Q: What does HSE06 (partly with r2SCAN force constants) + T-matrix and Boltzmann transport give for interstitial zinc (Zn_i) in zinc-blende aluminium phosphide (charge +2, no free-carrier scattering, 1e20 defects/cm³) (remark: the same calculation in r2SCAN missed its lab check on dopants that give free carriers; the defect's scattering is probably a little low)?
A: The mean phonon scattering rate at 1 THz due solely to defect-induced IFC changes is 0.014 ns⁻¹, the mean phonon scattering rate at 1.5 THz due solely to defect-induced IFC changes is 0.10 ns⁻¹, the mean phonon scattering rate at 2 THz due solely to defect-induced IFC changes is 0.52 ns⁻¹, the mean phonon scattering rate at 3 THz due solely to defect-induced IFC changes is 11 ns⁻¹, the mean phonon scattering rate at 4 THz due solely to defect-induced IFC changes is 61 ns⁻¹ and the mean phonon scattering rate at 6 THz due solely to defect-induced IFC changes is 96 ns⁻¹.

Task: estimate the RPBE//rev-vdW-DF2 result for the reaction CoCl2* + H* → CoCl* + HCl* on Si-terminated CoSi2(111) precovered with 10.8 H per nm² (1.12 nm² cell) (remark: the layer rearranges into a higher form than its reference, and a lower one may exist; the clean surface's value is doubtful; the barrier may be too low, as DFT didn't follow the whole path).
Answer: change in apparent activation energy relative to the clean surface, both measured from the gas phase 0.57 eV

Q: What does r2SCAN ΔSCF on HSE06 geometries give for a C atom (bonded to 1 B at 1.66 Å and 3 Si at 1.88 to 1.98 Å; bonded to the added B; 1.3 Å into the 4H-SiC from the interface at the Si face (0001) of 4H-SiC) at a Si dangling bond (backed by three C) with B in place of the Si (charge 0; 1.2 Å into the 4H-SiC from the interface at the Si face (0001) of 4H-SiC) in a stack of 4H-SiC/SiO2 heterostructure formed on the polar faces (remark: atoms' shifts narrowly missed their lab check; one small model of the interface)?
A: The C 1s BE shift vs. the same atom without the defect is 0.32 eV.

Q: What does B3LYP-D4/C-PCM give for the aqueous reaction SnF3-NHSn(OH)3 + F⁻ (Sn–N cleavage, cluster model of an oxidized Sn nitride surface) (3 further explicit waters, etchant at 1 mol/L, a path on which the metal first binds the new group) (remark: this method missed its lab check; a lower path may exist; the metal has fewer neighbors than in many solids, so may react far more easily than its film; the metal may hold too few waters; ωB97M-V's barriers on metals are below measured ones; forms with a further bridge, which can be much lower, were left out)?
A: The rise in G at 25 °C evaluated between the same two points as the ωB97M-V barrier is 114.3 kJ mol⁻¹.